Simulation summary

| compound | space group | functional | VRH shear modulus G [GPa] | Young's modulus (Voigt–Reuss–Hill average) [GPa] | C11 [GPa] | C12 [GPa] | C13 [GPa] | C33 [GPa] |
|---|---|---|---|---|---|---|---|---|
| GeAl2ZrO6 | P-3m1 | PBEsol | 63.21 | 165.8 | 203.2 | 103.8 | 113.6 | 260.0 |